Simulation summary

single Cu adatom on monolayer h-BN; DFT-PBEsol (remark: the same calculation in r2SCAN+rVV10 missed its lab check on barriers); lowest-barrier direction's hop activation energy 0.127 eV
(101)-oriented α-cristobalite SiO₂ with a single-silanol surface concentration of 4.9 × 10¹⁴ cm⁻², O atom (in C6H15O3Si; bonded to C and Si; accepting an H bond from O; one of 3 alike) of the adsorbed product of the step O-H* + Si(OEt)4 → O-Si(OEt)3* + EtOH, θ = 0.61 nm⁻²; r2SCAN ΔSCF on r2SCAN+rVV10 geometries (remark: not checked against measurements; the product may have lower forms); O 1s binding energy minus that of O attached to C and Si in gas-phase Si(OC2H5)4 0.58 eV; initial-state part of the O 1s shift (relative to O bonded to C and Si in gaseous Si(OEt)4) 1.26 eV; final-state (screening) part of the O 1s shift (relative to O bonded to C and Si in gaseous Si(OEt)4) -0.68 eV
hexagonal SiC (P6₃mc), C vacancy at the Si core of the basal 30° Shockley partial, 4H polytype, Burgers vector 1/3⟨1-100⟩, line along ⟨11-20⟩, glide plane (0001), core structure: glide set, with its core atoms paired along the line, one defect per 12.3 Å of line; DFT-r2SCAN (remark: this method missed its lab check in Si); defect–dislocation interaction energy, attraction counted as positive, Fermi energy 0.44 eV above the valence band edge 1.11 eV; defect–dislocation interaction energy, attraction counted as positive, Fermi energy 2.44 eV above the valence band edge 2.23 eV
a-Si₂N₂O with NH₂, OH and NH surface densities of 1.7, 3.4 and 3.4 nm⁻², reaction N-H* + SnCl4 → N-SnCl3* + HCl, 1.18 nm² periodic slab, gas held at 10 Pa; transition-state theory on HSE06-D3(BJ)//r2SCAN+rVV10 (remark: r2SCAN+rVV10 missed its lab check on sticking probabilities; a higher saddle may lie on the way; an upper limit; its edge-sharing tetrahedra may be unusually reactive; one patch of a glass that a learned potential made; the slab has a lower form); log10 of the net turnover frequency in s⁻¹ at 150 °C, neglecting competing reactions 2.8; log10 of the net turnover frequency in s⁻¹ at 250 °C, neglecting competing reactions 3.0; log10 of the net turnover frequency in s⁻¹ at 350 °C, neglecting competing reactions 2.5; log10 of the net turnover frequency in s⁻¹ at 450 °C, neglecting competing reactions 2.0
electron-induced heterolytic cleavage ZnF₂ → ZnF⁺ + F⁻ in the gas phase; B2GP-PLYP-D3(BJ)//ωB97X-D3(BJ) (remark: not checked against measurements); thermodynamic threshold (T = 0 K) 11.16 eV
N on O's site in amorphous InGaZnO4 of low density (4.75 g/cm³), at an O site originally bonded to Ga at 1.88 Å, Zn at 2.01 Å, In at 2.26 Å, In at 2.45 Å; HSE06 (relaxed in HSE06) (remark: a learned potential made the glass; not checked against measurements, and a related check on crystals missed; one site in one model); charge-state transition level (+/0) under the CBM 0.44 eV; charge-state transition level (0/-) under the CBM 1.15 eV; charge-state transition level (+/-) referenced to the VBM 1.84 eV; charge-state transition level (+/0) referenced to the VBM 2.19 eV; charge-state transition level (0/-) referenced to the VBM 1.48 eV
monoclinic (P21/c) HfO2 with Y on 6.25% of the cation sites and Ta on 6.25% of the cation sites, stress-free, one quasi-random Hf28Y2Ta2O64 cell; DFT-HSE06 (remark: not checked against measurements); shortest lattice parameter of the pseudocubic cell 5.137 Å; intermediate edge length of the pseudocubic cell 5.182 Å; longest edge of the pseudocubic cell 5.311 Å
dissociative electron attachment to gas-phase CF₂Br yielding CFBr⁻ + F; PBE0-D3(BJ)//ωB97X-D3(BJ) (remark: not checked against measurements); thermodynamic threshold (T = 0 K) 2.80 eV
amorphous GaZnO_x (Ga/Zn = 1/1), O atom (neighbours Ga at 1.90 Å (which has 4 O), Ga at 1.91 Å (3 O), Zn at 2.04 Å (4 O), Zn at 2.30 Å (5 O); 2.41 Å from the defect) at an O vacancy (charge +1; the missing O was bonded to 2 Ga and 1 Zn; nearest metals Ga at 1.6 Å, Zn at 2.6 Å, Ga at 2.7 Å, Ga at 3.1 Å and Zn at 3.2 Å); LAK on r2SCAN geometries (remark: not checked against measurements; a learned potential made the glass; this form is never the stable one in HSE06); oxygen-17 isotropic hyperfine coupling (HFC) -98.0 MHz; ¹⁷O hyperfine principal value (smallest in magnitude) -88.0 MHz; intermediate-magnitude principal value of the ¹⁷O hyperfine tensor -88.0 MHz; ¹⁷O hyperfine tensor eigenvalue of greatest magnitude -118 MHz
TiBr₄ adsorbed on Si(100)-(2×1) with one OH and one H per dimer, all OH on the same side of the row, molecularly adsorbed at 0.85 per nm²; HSE06-D3//r2SCAN+rVV10 (remark: not checked against measurements); Ead (negative values indicate attraction to the surface) -1.06 eV
Al substituting for Cu at the coincidence interface of Al-terminated θ-CuAl2(001) with Ti(0001), substituting for Cu 2.2 Å from the interface plane, one antisite atom per 1.08 nm², matched at 3:15 surface cells, rotated by 15°, Ti strained by 0.1% and -3.6%; DFT-r2SCAN (remark: not checked against measurements; an idealized interface, with no sites tried inside the Ti; the partner has distorted; the host has moments that may be an artifact; the interface was relaxed in a higher electronic state); E_seg relative to a substitutional site in bulk CuAl₂ (negative if bound) -0.28 eV
OH-terminated amorphous TiO₂ (4.1 OH nm⁻²), reaction O-H* + HfCl4 → O-HfCl3* + HCl at a full inhibitor layer of trimethoxy(propyl)silane (bound by Si(nPr)(OMe)3 + H* → SiC5H13O2* + CH4O; 2.0 per nm²), 1.46 nm² periodic slab, gas held at 10 Pa; transition-state theory on r2SCAN+rVV10 (remark: not checked against measurements; from a constrained structure, not a true saddle; one patch of a glass that a learned potential made; the rate leaves out the wait in a deeper state, so may be far too fast; the top may be a constrained point on the way into the layer; with estimated vibrations); log10 of the net turnover frequency in s⁻¹ at 150 °C, neglecting competing reactions 1.5; log10 of the net turnover frequency in s⁻¹ at 250 °C, neglecting competing reactions 3.0; log10 of the net turnover frequency in s⁻¹ at 350 °C, neglecting competing reactions 2.5
hydroxylated bixbyite Y2O3(111), with 3.1 bridging OH per nm², C atom (in C6H6N; bonded to N and 2 C, and to Y of the surface) of the adsorbed product of the step OH* + aniline → NHPh* + H2O, coverage 0.52 per nm²; PBEsol ΔSCF on r2SCAN+rVV10 geometries (remark: not checked against measurements; the product may have lower forms); C 1s binding energy minus that of C attached to N and 2 C in gas-phase C₆H₅NH₂ -1.50 eV
cubic ZnSe, point defect W_Zn; DFT-HSE06; shortest W–Se separation, defect charge +2 2.43 Å; W off-site displacement, q = +2 0.05 Å; shortest W–Se separation, defect charge 0 2.51 Å; W off-site displacement, q = 0 0.05 Å
the product complex of the gas-phase abstraction WF6 + CH3 → WF5 + CH3F, doublet; PW6B95-D3(BJ)//ωB97X-D3(BJ) (remark: not checked against measurements; strong spin-orbit coupling is left out); H(298 K) − ΣH(free reactants, 298 K) -33.3 kJ mol⁻¹
an isolated pair of neutral Be and Co atoms, lowest electronic state found, head-on collision, by centre-of-mass energy; scalar-relativistic PBE0 (remark: not checked against measurements); apsis of the collision at 1000 eV 0.2896 Å; apsis of the collision at 3000 eV 0.1749 Å